First-principles data

We ran harmonic transition-state theory on optB88-vdW//rev-vdW-DF2 on the surface step CH2CH2CO* + O* → CHCH2CO* + OH* on the (100) face of iridium (remark: the same calculation in rev-vdW-DF2 missed its lab check on barriers) and found that its log10 of the forward rate constant in s⁻¹ at 200 °C, per site at unit coverages is 2.6, its log10 of the forward rate constant in s⁻¹ at 300 °C, per site at unit coverages is 4.4, its log10 of the forward rate constant in s⁻¹ at 400 °C, per site at unit coverages is 5.6 and its base-10 logarithm of the per-site reverse rate constant in s⁻¹ at 300 °C and unit coverages is 1.8.
When the reaction Ru(PhEt)(chd)* + O* → Ru(chd)* + cyclo[C(CH2CH3)CH(O)CHCHCHCH]* on Ru(10-15) precovered with 5.9 O per nm² (1.69 nm² cell, PhEt: ethylbenzene, chd: 1,3-cyclohexadiene) is calculated with rev-vdW-DF2 (remark: this method missed its lab check on clean surfaces' barriers; the layer rearranges into a higher form than its reference, and a lower one may exist; the search may have missed a lower arrangement of the layer; the clean surface's value is doubtful; the barrier may be too low, as DFT didn't follow the whole path; the clean surface was searched harder than the layer; only an estimate, as no saddle converged; the clean surface's cell may differ in width), the ΔETS relative to the clean surface (gas-phase reference for both) is 1.86 eV.
When polar orthorhombic (Pca21) Hf0.5Zr0.5O2 with Sc on 12.5% of the cation sites and compensating vacancies on 3.12% of the O sites (Hf14Zr14Sc4O62 SQS supercell, one configuration, matched to the polar phase's (111) plane at 0% biaxial strain, own lowest-energy orientation) is calculated with LDA (remark: not checked against measurements), the pseudocubic short-axis length is 5.009 Å, the bpc (apc ≤ bpc ≤ cpc) is 5.037 Å and the longest cell edge in the pseudocubic setting is 5.145 Å.
We ran r2SCAN ΔSCF on r2SCAN+rVV10 geometries on a surface Zr atom (bonded to 6 O, and to N of the adsorbate; 1.5 Å below the adsorbate-free surface's top heavy atom) beside the adsorbed product of the step O-Zr(C5H5)(NMe2)2* + O3 → O-Zr(C5H5)(NMe2)(NMeCH2-OOOH)* (earlier: ZrCp(NMe2)3 binds at O-H and loses NMe2 as HNMe2) on hydroxyl-covered monoclinic ZrO2(-111) with a bridging OH density of 4.5 × 10¹⁴ cm⁻² (surface coverage 0.75 nm⁻²) (remark: its lab check passed, but had no case like this; the product may have lower forms; less sure for a transition metal in a compound) and found that its Zr 3d5/2 chemical shift referenced to the substrate's own Zr 3d5/2 line is -0.24 eV, its Zr 3d5/2 XPS shift due to initial-state effects, measured from the substrate's own peak is -0.23 eV and its Zr 3d5/2 final-state shift vs. the substrate line is -0.01 eV.
When the product complex of the vapor-phase ligand redistribution WOF4 + Al(CH3)2Cl → WOClF3 + Al(CH3)2F (in the singlet electronic state) is calculated with ωB97M-V//ωB97X-D3(BJ) (ωB97X-V for some structures) (remark: not checked against measurements), the H_rel (298 K, separated reactants as zero) is -119.7 kJ mol⁻¹.
When Lu on Hf's site next to interstitial Cu in monoclinic HfO2 (P21/c) (charge -1, spin 1/2, about C1 symmetry) is calculated with r2SCAN on HSE06 geometries (remark: this charge is never the stable one), the total copper spin population is 0.27 electrons, the total hafnium spin population is 0.37 electrons, the total lutetium spin population is 0.00 electrons and the total oxygen spin population is 0.36 electrons.
When the band of the bend of CH bonded to two C (mixed with the C-C stretch of CH bonded to two C; bend of CH bonded to two C and Si; the 4th highest in wavenumber of 7 such; one mode per cell) at the reacting site after the step Si-H* + CoCp2 → Si-C5H5* + CoH(C5H5) on Si(100)-(2×1), with one H on each dimer atom (1.2 nm² cell) is calculated with rev-vdW-DF2 (remark: not checked against measurements; the product may have lower forms), the IR intensity per cell from the dynamic dipole normal to the surface is 2.3 km/mol.
We ran BEEF-vdW on rescaled rev-vdW-DF2 geometries on subsurface interstitial F under the ferromagnetic Co(0001) surface (2.1 F atoms/nm², most stable site up to 2.15 Å deep) (remark: the same calculation in rev-vdW-DF2 missed its lab check on pure metals) and found that its ΔE_abs(F) vs. HF(g) − ½ H2(g) (< 0 exothermic) is 3.59 eV and its energy relative to adsorbed F is 4.17 eV.
When an In atom (bonded to 5 O; 3.84 Å from the defect) at an O vacancy (charge +2; the missing O was bonded to 2 In and 2 Ga; nearest metals Ga at 2.0 Å, Ga at 2.1 Å, In at 2.6 Å, In at 2.7 Å and In at 3.6 Å) in amorphous In-Ga oxide (In:Ga = 3:1) is calculated with r2SCAN (remark: not checked against measurements; a learned potential made the glass; without the cell's charged background, about 0.2 eV higher per unit of positive charge; with the core hole its sign may differ), the initial-state chemical shift of the In 1s binding energy from its mean in the defect-free film is 0.21 eV and the In 1s binding energy shift in the initial-state approximation, relative to the same atom without the defect is -0.05 eV.
When an intermediate of the gas-phase oxidative addition CoCl2 + N2H4 → Co(NH2)2Cl2 (quartet, with both the old and the new bonds) is calculated with ωB97X-D3(BJ), the length of the N-N bond cleaved in the reaction is 1.44 Å, the Mayer BO for the N-N bond that undergoes cleavage is 0.98, the cobalt–nitrogen distance of the shorter bond formed during the reaction is 2.14 Å, the bond order from Mayer analysis of the shorter Co–N bond formed on going from reactants to products is 0.30, the cobalt–nitrogen distance of the longer bond formed during the reaction is 2.15 Å and the cobalt–nitrogen Mayer bond order for the longer bond formed during the reaction is 0.29.
When a single In adatom on clean AlN(10-10) is calculated with transition-state theory on PBEsol with r2SCAN+rVV10's prefactor (remark: the same calculation in r2SCAN+rVV10 missed its lab check on barriers), the k_hop,2 per path, second-easiest direction (T = 25 °C) is 0.067 s⁻¹, the k_hop,2 per path, second-easiest direction (T = 100 °C) is 33 s⁻¹, the k_hop,2 per path, second-easiest direction (T = 250 °C) is 40000 s⁻¹ and the k_hop,2 per path, second-easiest direction (T = 400 °C) is 2e+06 s⁻¹.
When an O atom (bonded to 1 In and 3 Zn; 3.07 Å from the defect) at an O vacancy holding one H (charge -1; as H on metal; the missing O was bonded to 4 Zn; nearest metals Zn at 1.7 Å, Zn at 1.8 Å, Zn at 1.9 Å, Zn at 2.1 Å and Zn at 3.2 Å) in amorphous In-Zn-O with In:Zn = 1:5 is calculated with LAK on r2SCAN geometries (remark: such values missed their lab check; a learned potential made the glass; it may ionize in a larger cell; metals trap two of the electrons, and in HSE06 such forms are almost never as stable as charge +1; the sign means little, as η is near 1), the ¹⁷O quadrupolar coupling constant C_Q is -1.40 MHz.